First-principles data

* tellurium-doped ZrO2 in the polar Pca2_1 phase, Te on 3.12% of cation sites, at zero stress, one Zr31TeO64 SQS realization, spatially uniform switching, roles of polar and spacer layers exchanged: r2SCAN+rVV10 (remark: not checked against measurements) energy of the reversed state relative to the start, with the dopants left in place 0.0 meV per formula unit, spontaneous polarization (half the charge switched along c) 51.7 μC/cm²
* fourth transition state in the aqueous cleavage of the Si-O bond of SiF3-OSiH3 (a cluster model of SiO2) by acid hydrolysis with H3O⁺, 3 further explicit waters, etchant at 1 mol/L, associative path; at this point: Si-O breaks: B3LYP-D4/C-PCM Si-O distance (bond to the leaving group) 2.481 Å, magnitude of the imaginary frequency 58 cm-1
* pristine Rh(111), surface Rh atom (bonded to 9 Rh, and to C of the adsorbate; 0.1 Å above the adsorbate-free surface's top heavy atom) beside intact adsorbed Ru(EtCp)2, areal coverage of 1.01 per square nanometer: r2SCAN ΔSCF on r2SCAN+rVV10 geometries (remark: its lab check passed, but had no case like this; partly dissociated, with a bond stretched by over 18%) core-level Rh 3d5/2 binding energy (from the Fermi level, calibrated to one measured line) 307.05 eV, core-level Rh 3d5/2 binding-energy shift (relative to the substrate's own line) -0.17 eV, initial-state part of the Rh 3d5/2 shift (relative to the substrate's own line) -0.40 eV, final-state (screening) part of the Rh 3d5/2 shift (relative to the substrate's own line) 0.23 eV
* the second intermediate in the aqueous oxidation of the Si-Si bond of SiH2(OH)-SiH(SiH3)2 (a cluster model of silicon) by H2O2, 3 further explicit waters, etchant at 1 mol/L, multistep oxidation; at this point: adduct: B3LYP-D4/C-PCM Si-Si distance (bond to the leaving group) 2.353 Å
* thermal ALD of RhAl on Al/Rh-terminated RhAl(110) from Rh(C2H4)2Cp, then Al(CH3)3, then H2, doses: 10 Pa for 2 s then 100 Pa for 10 s then 100 Pa for 10 s, with 5 s purges: a mean-field microkinetic model on RPBE//rev-vdW-DF2 (worse than guessing on published processes) (remark: this model missed its lab check; the model has no sink for the precursor's carbon, so any that stays limits growth; the cycles deposit an excess of the co-reactant's metal, with solid C favoured) net Al growth per cycle (400 °C) 3.2 atoms/nm², net Rh growth per cycle (400 °C) 0.00 atoms/nm²
* amorphous mixed oxide of indium, gallium and zinc in the atomic proportions 1:1:2, O atom (neighbours Ga at 1.85 Å (which has 4 O), Zn at 1.90 Å (4 O), Zn at 1.93 Å (3 O); 2.53 Å from the defect) with the most spin in its sphere at an O vacancy holding two H (charge +1; as two H on metals; the missing O was bonded to 1 In and 3 Zn; nearest metals Zn at 1.8 Å, Zn at 2.1 Å, In at 2.1 Å, Zn at 2.6 Å and Zn at 3.5 Å): HSE06 on r2SCAN geometries (remark: a learned potential made the glass; this form is never the stable one in HSE06) net s spin on the atom (in its PAW sphere) 0.004 electrons, net p spin on the atom (in its PAW sphere) 0.119 electrons
* substitutional titanium (Ti_Zn) with additional hydrogen near the a-HfO2/a-InGaZn4O7 heterointerface, z = 2.0 Å into amorphous InGaZn4O7, with z = 0 at interface 1: DFT (r2SCAN) (remark: one site in one model; this method missed its lab check) O-H bond length (charge state +3) 1.000 Å, harmonic O-H stretch wavenumber (charge state +3) 3004 cm-1, anharmonic O-H stretch wavenumber (charge state +3) 2581 cm-1, harmonic O-D stretch wavenumber (charge state +3) 2187 cm-1, anharmonic O-D stretch wavenumber (charge state +3) 1970 cm-1
* gas-phase dissociation ZnEt(NiPr2) → ZnEt + NiPr2: r2SCAN-D4//ωB97X-D3(BJ) (remark: not checked against measurements) bond dissociation energy at 0 K 2.85 eV
* gas-phase fragmentation [Ti(OH)]⁺ → Ti⁺ + OH: ωB97M-V//ωB97X-D3(BJ) (remark: not checked against measurements; unsure, as CCSD(T) disagrees) dissociation energy at 0 K 4.62 eV
* gaseous 1,3-C4H6, name: 1,3-butadiene: binary-encounter-Bethe (BEB) theory on Hartree-Fock orbitals with an ωB97M-V threshold (remark: not checked against measurements) electron energy at the peak of the ionization cross section 74 eV
* an isolated pair of neutral Sb and Pt atoms, lowest electronic state found, relative to the separate atoms: scalar-relativistic MP2 (remark: not checked against measurements) interaction energy (0.9 Å apart) 509.0 eV, interaction energy (1 Å apart) 322.8 eV, interaction energy (1.1 Å apart) 207.2 eV
* free pair of neutral helium atoms, zero of energy at infinitely separated atoms, lowest electronic state obtained: scalar-relativistic CCSD(T) (remark: the same calculation in r2SCAN missed its lab check on noble gases' repulsion below 80 eV) interaction energy (1.3 Å apart) 1.155 eV, interaction energy (1.4 Å apart) 0.755 eV, interaction energy (1.5 Å apart) 0.491 eV, interaction energy (1.6 Å apart) 0.316 eV, interaction energy (1.8 Å apart) 0.128 eV, interaction energy (2 Å apart) 0.049 eV
* gas-phase dissociation nacnac → CH3NC(CH3)CHC(CH3)N + CH3, parent molecule: the neutral radical of the N,N'-dimethyl-2,4-pentanediiminato ligand: ωB97M-V//ωB97X-D3(BJ) (remark: not checked against measurements) bond dissociation energy at 0 K 3.02 eV
* In2O3 with an amorphous structure, In atom (bonded to 7 O; 3.72 Å from the defect) at an O vacancy (charge 0; the missing O was bonded to 3 In; nearest metals In at 1.8 Å, In at 1.8 Å, In at 2.5 Å, In at 3.4 Å and In at 3.7 Å): DFT (r2SCAN) (remark: such values missed their lab check, which had only other elements; a learned potential made the glass) quadrupole coupling C_Q of ¹¹⁵In -86 MHz, field-gradient asymmetry η 0.56
* the Σ5 (310)[001] symmetric tilt grain boundary in rock-salt TiC: LAK + Landauer transport (remark: the same calculation in r2SCAN missed its lab check on pure metals' clean boundaries) specific resistance 25.2 fΩ m², mean electron reflection probability 88.9 %, Landauer conductance per area 0.03524 ×10¹⁵ S/m²
* F2 adsorbed on bare W(110), coverage 0.88 per nm², reacted: split into 2 × F (on W), 1 F-F bond opened: r2SCAN+rVV10 net Bader charge on the adsorbate's original atoms -1.44 e, work function change on adsorption 0.07 eV
* amorphous mixed oxide of indium, gallium and zinc in the atomic proportions 2:1:2, O atom (neighbours Zn at 1.95 Å (which has 4 O), In at 2.09 Å (6 O), In at 2.16 Å (6 O), In at 2.26 Å (6 O)), pristine structure from quench run 2: r2SCAN ΔSCF (remark: not checked against measurements; a learned potential made the glass) core-level O 1s binding-energy shift (relative to its element's mean in the defect-free film) -0.06 eV
* non-crystalline InGaZnO4 formed by cooling at 3 kelvin per picosecond, O atom (bonded to 2 In and 3 Zn; to 2 In and 2 Zn without the defect; 2.48 Å from the defect) at an O vacancy holding one H (charge +1; as H on metal; the missing O was bonded to 1 In, 1 Ga and 2 Zn; nearest metals Zn at 1.7 Å, Zn at 1.8 Å, Ga at 2.1 Å, In at 3.0 Å and Zn at 3.2 Å): HSE06 on r2SCAN geometries (remark: such values missed their lab check; a learned potential made the glass; includes a lasting rearrangement of the glass) quadrupole coupling C_Q of ¹⁷O 1.93 MHz
* unsupported (001) nanosheet comprising 6 cationic layers of t-ZrO2 (P42/nmc), bare surfaces, 2 × 1 lateral supercell, indices for lattice parameters 3.6, 3.6 and 5.2 Å: HSE06 on r2SCAN+rVV10 geometries (remark: this method missed its lab check; the k-mesh can miss a band edge) ionisation energy (from the bulk band edge, mean of both faces) 8.85 eV
* dissociative ionization of gaseous SnH(SiH3) into Sn(SiH3) + H⁺ + 2 e⁻ by electron impact: B2GP-PLYP-D3(BJ)//ωB97X-D3(BJ) (remark: not checked against measurements) thermochemical threshold energy at 0 K 16.04 eV
* a-Ga-Zn-O (cation ratio Ga:Zn = 5:1), Ga atom (neighbours O at 1.85, 1.85, 1.86, 1.89 and 2.29 Å; nearest metal Ga at 3.00 Å; 3.01 Å from the defect) at interstitial H (charge 0; as H on metal; nearest metals Ga at 2.0 Å, Ga at 2.4 Å, Ga at 2.9 Å, Ga at 3.0 Å and Ga at 3.0 Å): LAK on r2SCAN geometries (remark: a learned potential made the glass; this form is never the stable one in HSE06) net s spin on the atom (in its PAW sphere) -0.001 electrons, net p spin on the atom (in its PAW sphere) -0.001 electrons, net d spin on the atom (in its PAW sphere) 0.001 electrons
* the gas-phase dissociation Mo(EtCp)(CO)(NO) → Mo(EtCp)(NO) + CO: B2GP-PLYP-D3(BJ)//ωB97X-D3(BJ) (remark: not checked against measurements; the double hybrid and the other functionals disagree; a ground state's spin is unsure; spin-contaminated) bond dissociation energy at 0 K 3.19 eV
* single Sc atom on defective monolayer h-BN (divacancy, free-standing): rev-vdW-DF2 on r2SCAN+rVV10 geometries (remark: the same calculation in r2SCAN+rVV10 missed its lab check) binding energy (at its deepest site, against the free atom, positive if bound) 8.35 eV, energy relative to the free atom (at the transition state for passing through) -7.36 eV, energy relative to an adatom on the pristine sheet (at its deepest site) -7.81 eV, energy relative to an adatom on the pristine sheet (at the transition state for passing through) -6.83 eV
* gas-phase dissociative electron attachment e⁻ + toluene → CH2Ph⁻ + H: CCSD(T)//ωB97X-D3(BJ) (remark: not checked against measurements) thermochemical threshold energy at 0 K 2.94 eV